{"formula": "orthorhombic Na2(IO3)(OH)", "sg": "Pmn21, #31", "xc": "r2SCAN", "mean Bader charge (Na) [e]": 0.88, "mean Bader charge (H) [e]": 0.53, "mean Bader charge (I) [e]": 2.63, "mean Bader charge (O) [e]": -1.23}